Crystal & Symmetry & Case & Theory & Remark & Result \\
\hline
Nb3MoRu2 & Cmmm & (100) surface, 8.9 Å film & r2SCAN & - & theoretical energy band gap 0.00 eV \\
In₃Ga₂P₄Sb (112̄0) & R3m, no. 160 & 6.2 Å film & vdW-DF3-opt2 & - & theoretical direct gap Eg,dir 0.512 eV \\
Fe₂GeO₅ (010) & Cmcm, no. 63 & 9.8 Å film & r2SCAN+rVV10 & - & magnetic moment 1.24 μB per atom \\
W₅Mo (110) & C2/m, no. 12 & 9.0 Å film & r2SCAN & - & workfunction 4.07 eV \\
Fe₃Co₅ (112̄0) & P3m1, no. 156 & 4.9 Å film & r2SCAN & - & theoretical energy band gap 0.00 eV \\
Sc₅In₂Al & I4/mmm, no. 139 & neutral Sc monovacancy (next to 2 Al, 4 In and 6 Sc), 32-atom cell & vdW-DF2 & - & DOS within ~0.4 eV of EF 1.210 states/eV per atom \\
Nb₂Ga & I4/mmm, no. 139 & - & PET-OMAD-S (machine-learned potential) & - & mean atomic volume 16.8 Å³/atom \\
PtPd₁₂Bi₃ & P4/mmm, no. 123 & - & PBEsol & - & DOS within ~0.4 eV of EF 0.783 states/eV per atom \\
LaZnAsN & P6₃mc, no. 186 & - & PBEsol & - & ΔHf -0.73 eV per atom \\
Sr2AgO2Br & R-3m & (11-20) surface, 6.0 Å film & PBEsol & - & ionization potential 3.81 eV \\
LaPdCuSn₂ & P2₁/m, no. 11 & - & PET-OMat-S (machine-learned potential) & - & min. optical phonon freq. at Γ (imag. as negative) 29.85 cm⁻¹ \\
CaSb & P6̄2m, no. 189 & Si incorporated on the Sb sublattice (site 2 of 2), 1 in 18 & rMS-RPBEl & doubtful: it includes the strain energy of another functional's geometry & energy of substitution 1.78 eV \\
Sc₆Al₂N & Fm3̄m, no. 225 & Ga incorporated on the Al sublattice, 1 in 8 & HSE06 & doubtful: it includes the strain energy of another functional's geometry & energy of substitution -0.31 eV \\
VIr5 & Cmmm & - & r2SCAN & - & DOS within ~0.2 eV of EF 0.592 states/eV per atom \\
Cu₂ZnAlTe₄ & I4̄2m, no. 121 & S incorporated on the Te sublattice, 1 in 16 & PBEsol & - & energy of substitution -0.66 eV \\
Ru₂FeAl & R3̄m, no. 166 & Cu incorporated on the Fe sublattice, 1 in 8 & PBEsol+DMFT & - & highest long-lived on-site d-electron moment in the paramagnetic (PM) phase 2.582 μ_B; largest instantaneous d-shell magnetic moment 2.823 μ_B \\